We ran vdW-DF3-opt2 on a (100)-oriented tetragonal TiNbSb surface in No. 107 (7.0 Å film) and found that its WF is 4.03 eV.
When a (001)-oriented LuVO₃ perovskite surface (7.7 Å film) is calculated with DFT-r2SCAN, the WF is 3.55 eV.
When a (100)-oriented monoclinic Mg₈In₃ surface in No. 12 (9.6 Å film) is calculated with DFT (LDA), the WF is 3.85 eV.
We ran DFT-PBEsol on the (001) surface of LaAgZn2 in Pnma (5.1 Å film) and found that its WF is 2.87 eV.
We ran DFT-HSE06 on a (010)-oriented monoclinic Ag₂Al surface in No. 11 (10.4 Å film) and found that its WF is 4.05 eV.
We ran DFT-HSE06 on a (101̄0)-oriented trigonal Ti₃MoRh₂ surface in No. 164 (11.3 Å film) and found that its WF is 3.49 eV.
When a (101̄1)-oriented rhombohedral Co₂Al₃ surface in No. 166 (7.1 Å film) is calculated with DFT-r2SCAN, the WF is 4.25 eV.
When the (100) surface of MnAg3Se4 in I-42m (8.8 Å film) is calculated with AM05, the WF is 5.26 eV.
We ran r2SCAN+rVV10 on a (101̄0)-oriented trigonal Ti₆Pb₂O surface in No. 164 (15.4 Å film) and found that its WF is 4.15 eV.
When a (101̄0)-oriented hexagonal Zr₂NiZn₃ surface in No. 194 (13.2 Å film) is calculated with BEEF-vdW, the WF is 3.85 eV.
When the point defect Mg_Bi⁰ in a sheet of MgZnBi (24-atom cell) is calculated with DFT (LDA) (remark: doubtful), the WF is 4.08 eV.
When a (001)-oriented orthorhombic DyNiIn₂ surface in No. 63 (3.7 Å film) is calculated with DFT-HSE06, the WF is 3.81 eV.
When the (11-20) surface of TaV3Ga2C2 in P3m1 (5.9 Å film) is calculated with r2SCAN+D3(BJ)-ATM, the WF is 3.82 eV.
When a (101̄0)-oriented rhombohedral Sc₄PtNi₂Au surface in No. 166 (6.6 Å film) is calculated with DFT-HSE06, the WF is 3.35 eV.
When the (001) surface of TiTaB3 in Cmcm (10.7 Å film) is calculated with DFT-PBEsol, the WF is 4.39 eV.
When the (10-11) surface of Pd2NiSn4 in R-3m (10.8 Å film) is calculated with DFT-HSE06, the WF is 4.40 eV.
When a (100)-oriented tetragonal Pt₈Ni surface in No. 139 (12.3 Å film) is calculated with DFT-r2SCAN (remark: doubtful), the WF is 5.26 eV.
When a (101̄0)-oriented hexagonal CaIn₂Bi₂ surface in No. 194 (8.0 Å film) is calculated with DFT-PBEsol, the WF is 4.00 eV.
When a (112̄0)-oriented rhombohedral Mg₄Ag₃Ge surface in No. 166 (7.0 Å film) is calculated with DFT-PBEsol, the WF is 3.96 eV.
We ran DFT-HSE06 on a (001)-oriented monoclinic TaRh surface in No. 10 (18.1 Å film) and found that its WF is 4.52 eV.
When the (101) surface of CaMnSb2 in P4/nmm (11.9 Å film) is calculated with DFT-HSE06 (remark: not the ground state; doubtful), the WF is 4.46 eV.
We ran HISS on a (110)-oriented tetragonal Ba₂Cd surface in No. 139 (8.9 Å film) and found that its WF is 2.55 eV.
In experiments on WO2 (P21/c), the work function is 4.95 eV. We ran rev-vdW-DF2 on a (101)-oriented rutile WO₂ surface in No. 136 (7.1 Å film) and found that its WF is 4.16 eV.
We ran DFT-r2SCAN on the (110) surface of YScAgCu in P4mm (4.8 Å film) and found that its WF is 3.32 eV.
We ran SOGGA on a (010)-oriented orthorhombic Mo₂Co₃Si₄ surface in No. 44 (11.6 Å film) and found that its WF is 4.60 eV.
When a (001)-oriented orthorhombic TaPt surface in No. 51 (19.9 Å film) is calculated with rev-vdW-DF2, the WF is 4.44 eV.
When a (112̄0)-oriented rhombohedral LaFe surface in No. 166 (7.9 Å film) is calculated with DFT-PBEsol, the WF is 3.00 eV.
When a (001) film of Mg₄Y₃Cu₂ (about 8 Å thick (on the ordered crystal's own axes)) is calculated with DFT-r2SCAN, the WF is 3.23 eV.
When the (010) surface of Ni2SnSb in Pbcm (10.2 Å film) is calculated with DFT-HSE06, the WF is 4.56 eV.
We ran DFT-PBEsol on a (100) film of LaPtRhGe₂ (about 8 Å thick (on the ordered crystal's own axes), with Ru for the outermost Pt) and found that its WF is 3.92 eV.
When a (100)-oriented tetragonal ScAsTe surface in No. 129 (9.7 Å film) is calculated with DFT-PBEsol, the WF is 4.52 eV.
We ran DFT-PBEsol on a (10-10) film of Zr6CuAs2 (about 13 Å thick (on the ordered crystal's own axes), with Hf for the outermost Zr) and found that its WF is 3.80 eV.